Computed values

According to r²SCAN+rVV10, the reaction ZnEt* → Zn* + Et* (further dissociation; following ZnEt2 → ZnEt* + Et*; the grafted Zn is bonded to three Ir of the surface) on clean Ir(111) (1.02 nm² cell) has a R(Zn-C) in the transition-state geometry, bond broken of 2.60 angstrom and a lower bound on the magnitude of the imaginary frequency at the transition state of 53 1/cm.